Computed values

Task: estimate the PBEsol ΔSCF on HSE06 geometries result for an N atom (bonded to 4 Ga at 1.94 to 2.06 Å; 0.6 Å into the Al0.25Ga0.75N from the interface at the N face (000-1) of Al0.25Ga0.75N) in a stack of SiO2 on the polar faces of Al0.25Ga0.75N (remark: atoms' shifts narrowly missed their lab check; one small model of the interface).
Answer: core-level N 1s binding-energy shift (relative to the mean line inside the Al0.25Ga0.75N) 0.34 eV, initial-state part of the N 1s shift (relative to the mean line inside the Al0.25Ga0.75N) 0.37 eV and final-state (screening) part of the N 1s shift (relative to the mean line inside the Al0.25Ga0.75N) -0.03 eV

Q: What does ωB97X-D3(BJ) give for gaseous WH2F4⁻ (doublet, anion of: tetrafluorodihydridotungsten)?
A: The lowest Hirshfeld spin population on one F atom is 0.00 and the highest Hirshfeld spin population on one F atom is 0.08.

Q: What does transition-state theory on RPBE//r²SCAN+rVV10 give for the reaction H2(g) → H* + H* (dissociative adsorption; H goes to the In adatom and H to the In rest atom) at an adatom and the nearest rest atom (bare In and bare In) on InN (0001) surface, 2×2, In adatoms, otherwise adsorbate-free (periodic surface cell, 1.30 nm²) (remark: r2SCAN+rVV10 missed its lab check on barriers; its electronic state is in doubt; the path was followed in a higher electronic state)?
A: The log10 of the rate of crossing the barrier in s⁻¹ (from the gas at 1 Torr, per free site, 400 °C) is -1.8, the log10 of the rate of crossing the barrier in s⁻¹ (from the gas at 1 Torr, per free site, 550 °C) is -0.8 and the log10 of the rate of crossing the barrier in s⁻¹ (from the gas at 1 Torr, per free site, 700 °C) is -0.1.

Task: estimate the rev-vdW-DF2 result for CNH₂* on Al/Ir-terminated IrAl(110) (remark: this method missed its lab check).
Answer: formation energy (against CH4(g), NH3(g) and H2(g)) 0.99 eV

Q: What does r²SCAN + T-matrix and Boltzmann transport give for Ta on C's site in 4H-SiC (P63mc) (4H polytype, quasi-cubic (k) C site, charge +1, Ta relaxed off the site, no free-carrier scattering, averaged over directions) (remark: this method missed its lab check on dopants that give free carriers; the defect's scattering is probably a little low)?
A: The lattice thermal conductivity at 300 K (1e17 defects/cm³) is 421 W/(m K), the lattice thermal conductivity at 300 K (1e18 defects/cm³) is 378 W/(m K), the lattice thermal conductivity at 300 K (1e19 defects/cm³) is 257 W/(m K) and the lattice thermal conductivity at 300 K (1e20 defects/cm³) is 101 W/(m K).

Q: What does LDA give for 6.25 cat.% Sc-doped tetragonal HfO₂ (P42/nmc) with 1.56% compensating plus 1.56% uncompensated vacancies on the O sites (unstressed, disorder represented by a single Hf₃₀Sc₂O₆₂ quasirandom cell) (remark: not checked against measurements; the tetragonal cell is distorted, and is tetragonal only on average)?
A: The shortest edge of the pseudocubic cell is 5.003 Å, the middle edge of the pseudocubic cell is 5.033 Å and the longest edge of the pseudocubic cell is 5.084 Å.

Q: What does HISS + transition-state theory with r²SCAN prefactors give for an O vacancy in amorphous In-Ga-Zn oxide (In:Ga:Zn = 3:1:1) (168-atom sample no. 2) (remark: a learned potential made the glass; not checked against measurements)?
A: The log10 of the defect's diffusivity in cm²/s (charge +2, at 100 °C) is -23.1, the log10 of the defect's diffusivity in cm²/s (charge +2, at 200 °C) is -18.4, the log10 of the defect's diffusivity in cm²/s (charge +2, at 300 °C) is -15.5 and the log10 of the defect's diffusivity in cm²/s (charge +2, at 400 °C) is -13.4.

Task: estimate the r²SCAN+rVV10 result for the reaction O-H* + HfCl4 → O-HfCl3* + HCl on amorphous Si₂N₂O surface model with NH₂, OH and NH groups at respective areal densities of 1.7, 3.4 and 3.4 nm⁻² (simulation cell cross-section 1.18 nm²) (remark: not checked against measurements; its edge-sharing tetrahedra may be unusually reactive; one patch of a glass that a learned potential made; the adsorbed by-product has given its proton to another atom; the slab has a lower form).
Answer: reaction energy (from the separated reactants to the adsorbed products) -1.10 eV and desorption energy of the gaseous product 0.74 eV

Task: estimate the LAK on r²SCAN geometries result for a Ga atom (bonded to 4 O; 3.80 Å from the defect) at an O vacancy holding one H (charge +1; as H on metal; the missing O was bonded to 3 In; nearest metals In at 2.1 Å, In at 2.1 Å, In at 2.2 Å, Zn at 2.9 Å and Ga at 3.4 Å) in amorphous InGaZnO₄ quenched at 3 K/ps (remark: such values missed their lab check; a learned potential made the glass).
Answer: quadrupole coupling C_Q of ⁷¹Ga -19.7 MHz

Task: estimate the PBE0-D3(BJ)//ωB97X-D3(BJ) result for the gas-phase dissociation PH(NHMe)2 → PH(NHMe) + NHMe (remark: not checked against measurements).
Answer: bond dissociation energy at 0 K 3.00 eV

Task: estimate the HSE06 on r²SCAN geometries result for a Zn atom (bonded to 4 O; 3.55 Å from the defect) at an O vacancy (charge +2; the missing O was bonded to 2 In and 2 Zn; nearest metals Zn at 1.8 Å, In at 2.3 Å, Zn at 2.9 Å, In at 2.9 Å and Zn at 3.2 Å) in amorphous In-Ga-Zn oxide (In:Ga:Zn = 2:1:2) (remark: such values missed their lab check; a learned potential made the glass; the sign means little, as η is near 1).
Answer: quadrupole coupling C_Q of ⁶⁷Zn -15.6 MHz

Task: estimate the r²SCAN+rVV10 result for an antiparallel bilayer of SnSe2 on GaSe sliding from AbbA BaC to AbbA CbA stacking (site letters run upward, cations lowercase and anions uppercase, layers constrained to equal in-plane lattice constants) (remark: not checked against measurements; the shear stress is rough).
Answer: peak interlayer shear stress (out of AbbA CbA stacking) 296 MPa

Q: What does rev-vdW-DF2 with HSE06 band edges give for an Al_Si center in silicon carbodiimide nitride (Aea2) (chemical potentials referenced to the elemental phases) (remark: not checked against measurements)?
A: The formation energy with Fermi level in mid gap is -0.39 eV and the most stable charge with Fermi level in mid gap is -1 e.

Task: estimate the scalar-relativistic PBE0 result for an isolated pair of neutral Be and Cr atoms (lowest electronic state found, classical scattering by the repulsive part of the potential, by centre-of-mass energy) (remark: not checked against measurements).
Answer: momentum-transfer cross section (at 100 eV) 1.70 Å², momentum-transfer cross section (at 300 eV) 0.892 Å², momentum-transfer cross section (at 1000 eV) 0.364 Å² and momentum-transfer cross section (at 3000 eV) 0.141 Å²

Q: What does r2SCAN give for 1/6[11-2](111) slip in rhodium (Fm-3m) (εzz = −3% (z ∥ plane normal), enthalpy at the corresponding fixed σzz)?
A: The slip vector length is 1.552 Å.

Q: What does PBEsol + Landauer transport give for the (413) twin boundary in C11b WSi2 (remark: the same calculation in r2SCAN missed its lab check on pure metals' clean boundaries; sensitive to the cell, as the crystal has few channels)?
A: The specific resistance is 27.1 fΩ m², the mean electron reflection probability is 80.3 % and the Landauer conductance per area is 0.02963 ×10¹⁵ S/m².

Q: What does PBEsol on HSE06+D3(BJ) geometries give for an O dangling bond (backed by two Hf) (charge -1; 1.2 Å into the amorphous HfO2 from the interface; nearest its centre are O at 0.0 Å, Hf at 1.9 Å and Hf at 2.0 Å) in a stack of amorphous HfO2 on monolayer MoS2 (remark: atoms' shifts narrowly missed their lab check; one small model of the interface)?
A: The initial-state O 1s binding-energy shift caused by the defect (one atom 0.0 Å from the defect's centre) is -1.48 eV, the initial-state Hf 4f binding-energy shift caused by the defect (one atom 1.9 Å from the defect's centre) is -0.35 eV, the initial-state Hf 4f binding-energy shift caused by the defect (one atom 2.0 Å from the defect's centre) is -0.49 eV, the initial-state O 1s binding-energy shift caused by the defect (one atom 2.6 Å from the defect's centre) is -0.41 eV, the initial-state O 1s binding-energy shift caused by the defect (one atom 2.9 Å from the defect's centre) is -0.18 eV and the initial-state O 1s binding-energy shift caused by the defect (mean over 2 atoms 3.1 Å from the defect's centre) is -0.20 eV.

Q: What does B2GP-PLYP-D3(BJ)//ωB97X-D3(BJ) give for the gas-phase dissociative ionization e⁻ + c-C4F8O → C4F7O⁺ (SMILES F[C]1OC(F)(F)C(F)(F)C1(F)F) + F + 2 e⁻ (parent molecule: octafluorotetrahydrofuran) (remark: this method's mean absolute error is over its lab check's limit)?
A: The thermochemical threshold energy at 0 K is 13.36 eV.

Task: estimate the r²SCAN+rVV10//rev-vdW-DF2 result for dissociation of adsorbed CH₃NCH₂ into adsorbed CH₂NCH₂ and an adsorbed H atom on Ni-terminated δ-Ni₂Si(100) (axes b < a < c) (remark: the same calculation in rev-vdW-DF2 missed its lab check).
Answer: activation barrier from the adsorbed reactant 0.66 eV and energy of the transition state relative to the gas-phase reactant -1.01 eV

Task: estimate the r²SCAN ΔSCF on r²SCAN+rVV10 geometries result for an O atom (in C4H10O2Si; bonded to C and Si; one of 2 alike) of the adsorbed product of the step O-H* + O-Si(OEt)3* → (O)2Si(OEt)2* + EtOH (earlier: Si(OEt)4 binds at O-H and loses OEt as EtOH) on a-SiO₂ functionalized with OH at 4.1 groups/nm² (surface concentration Γ = 0.69 nm⁻²) (remark: its lab check passed, but had no case like this; one small patch, and a learned potential made the glass; the surface is metastable, as it has a lower form; the product may have lower forms).
Answer: core-level O 1s binding energy (from the vacuum level of the adsorbate-free surface, calibrated to one measured line) 538.09 eV, core-level O 1s binding-energy shift (relative to the substrate's own line) -0.11 eV, initial-state part of the O 1s shift (relative to the substrate's own line) -0.27 eV and final-state (screening) part of the O 1s shift (relative to the substrate's own line) 0.16 eV

Task: estimate the r2SCAN result for polar o-HfO₂ co-doped with cation-site Al (12.5%) and anion-site F (6.25%) (unstressed, disorder represented by a single Hf₂₈Al₄O₆₀F₄ quasirandom cell) (remark: a more distorted form of the stress-free polar phase is lower).
Answer: mean static permittivity (at fixed strain) 22.5, static permittivity along the long axis a (at fixed strain) 18.2, static permittivity along b (at fixed strain) 22.4 and static permittivity along the polar axis c (at fixed strain) 27.0

Q: What does r²SCAN+rVV10 give for AlCl₃ on F/H-terminated AlN(10-10) (one F atop every surface Al, one H atop every surface N) (1.08 intact molecules per nm²) (remark: not checked against measurements; counts from the monomer, though the vapour can be largely dimers)?
A: The adsorption energy (negative if bound) is -1.40 eV.

Task: estimate the r²SCAN+rVV10 result for wurtzite GaN with Sr on 12.5% of the cation sites and Hf on 12.5% of the cation sites (stress-free, one quasi-random Ga36Sr6Hf6N48 cell) (remark: not checked against measurements).
Answer: electromechanical coupling kt² 2.9 %

Task: estimate the HSE06 on r²SCAN+rVV10 geometries result for a free-standing (110) film of 6 cation layers cut from tetragonal (P42/nmc) HfO2 (indexed on a 3.6 × 3.6 × 5.2 Å cell, with 2 H2O taken up on each face per 26 Å² cell) (remark: not checked against measurements; it may have no barrier to the lower form; sensitive to the arrangement of H; only metastable).
Answer: magnitude of the difference between its faces' vacuum levels 0.00 eV